Computed values

| crystal | space group | case | measured | functional | result |
|---|---|---|---|---|---|
| cubic Ni (nickel) | No. 225 | - | a = 3.52 Å (fcc, 298 K) | DFT (PBEsol) | lattice parameter a 3.465 Å |
| rhombohedral Al2Cu4Pt | No. 160 | under uniaxial strain of -1.6% in the [0001] direction | - | DFT (PBEsol) | lattice parameter a 2.717 Å; cell length c 42.95 Å; density ρ 9.130 g/cm3; mean nearest-neighbour distance 2.516 Å; minimum first-shell coordination distance d_min of Pt 2.622 Å; first-shell Pt bond distance (max.) 2.717 Å |
| trigonal Ti3CN2 | No. 164 | (0001) biaxial strain, ε = +1% | - | DFT (PBE) | lattice parameter a 3.054 Å; cell length c 7.363 Å; density ρ 5.125 g/cm3; mean nearest-neighbour distance 2.137 Å; minimum first-shell coordination distance d_min of C 2.142 Å; first-shell C bond distance (max.) 2.142 Å |
| rhombohedral GaAlYLaO6 | No. 146 | (0001) biaxial strain, ε = -3% | - | DFT (PBE) | lattice parameter a 5.293 Å; cell length c 13.49 Å; density ρ 6.401 g/cm3; mean nearest-neighbour distance 1.980 Å; minimum first-shell coordination distance d_min of La 2.359 Å; first-shell La bond distance (max.) 2.359 Å |
| 4H-SiC | P63mc | +0.5% uniaxial strain along [0001] | unstrained SiC (4H, P63mc): a = 3.08 Å (may contain about 1 at% Al, X-ray diffraction); unstrained SiC (mixed 4H and 6H, P63mc): density 3.21 g/cm³ (ceramic, sintered with 1.5 wt% C added, about 0.6 wt% O in powder) | DFT (PBEsol) | lattice parameter a 3.076 Å; cell length c 10.12 Å; density ρ 3.210 g/cm3; mean nearest-neighbour distance 1.885 Å; minimum first-shell coordination distance d_min of Si 1.884 Å; first-shell Si bond distance (max.) 1.901 Å |
| tetragonal GaIn3Se4 | No. 97 | (110) biaxial strain, ε = -2.4% | - | DFT (PBEsol) | lattice parameter a 7.764 Å; cell length c 6.531 Å; density ρ 6.164 g/cm3; mean nearest-neighbour distance 2.764 Å; minimum first-shell coordination distance d_min of Se 2.603 Å; first-shell Se bond distance (max.) 2.616 Å |
| hexagonal In2Fe3Ba3 | No. 194 | - | - | DFT (PBE) | lattice parameter a 6.244 Å; cell length c 13.74 Å |
| Fe3SSe2 | P4/nmm | +1.6% biaxial strain in the (001) plane | - | rev-vdW-DF2 | lattice parameter a 3.683 Å; cell length c 15.55 Å; density ρ 5.629 g/cm3; mean nearest-neighbour distance 2.234 Å; minimum first-shell coordination distance d_min of Fe 2.162 Å; first-shell Fe bond distance (max.) 2.605 Å |
| CoWP | Pnma | - | - | r2SCAN meta-GGA | lattice parameter a 5.757 Å; cell parameter along the b axis 3.729 Å; cell length c 6.686 Å; density ρ 12.67 g/cm3; mean nearest-neighbour distance 2.232 Å; minimum first-shell coordination distance d_min of Co 2.168 Å |
| monoclinic Ti3NbO8 | No. 12 | (001) biaxial strain, ε = -3% | - | DFT (PBEsol) | lattice parameter a 9.032 Å; cell parameter along the b axis 5.751 Å; cell length c 4.826 Å; density ρ 4.829 g/cm3; mean nearest-neighbour distance 1.947 Å; minimum first-shell coordination distance d_min of Ti 1.938 Å |
| orthorhombic CoEuC4 | No. 55 | - | - | PBE+U | lattice parameter a 4.969 Å; cell parameter along the b axis 9.605 Å; cell length c 5.502 Å |
| ThGeTe | I4/mmm | - | ThGeTe (tetragonal): density 8.97 g/cm³ (powder, X-ray density) | DFT (PBEsol) | lattice parameter a 4.171 Å; cell length c 18.11 Å; density ρ 9.115 g/cm3; mean nearest-neighbour distance 3.064 Å |